- aluminum nitride, interstitial N, charge +1, spin 1, about Cs symmetry, nucleus: Al with 4 N at 1.85 to 1.92 Å, 1.92 Å from the atom with the most spin: PBEsol on HSE06 geometries e²qQ/h of ²⁷Al 14.0 MHz, integrated spin magnetization in the atom's Voronoi volume 0.039 electrons
- α-Al2O3 (R-3c), interstitial Al, charge -2, spin 1/2, about C3 symmetry, nucleus: Al with 3 O at 1.81 Å and 1 Al at 2.25 Å, 4.67 Å from the atom with the most spin: HSE06 hybrid DFT (remark: the state is in doubt) e²qQ/h of ²⁷Al -10.1 MHz, EFG asymmetry parameter η 0.00, integrated spin magnetization in the atom's Voronoi volume 0.006 electrons, s-orbital spin population in the atom's PAW sphere 0.002 electrons, PAW-sphere p spin population of the atom 0.002 electrons